Calculated properties

crystal & case & method & ligand carboxyl O–Zn Wiberg bond order & Wiberg index of the zinc–amine nitrogen bond & smallest Wiberg bond order among the Zn–OH2 bonds & highest Wiberg bond index (WBI) between Zn and a coordinated water molecule \\
\hline
[Zn(C3H6NO2)(H2O)4]⁺(aq) & octahedral, singlet, ligand bound by 1 amine N and 1 carboxyl O; ligand, in any protonation state: β-alaninate & ωB97M-V/SMD//B3LYP-D4 with no outer waters & 0.14 & 0.17 & 0.09 & 0.10 \\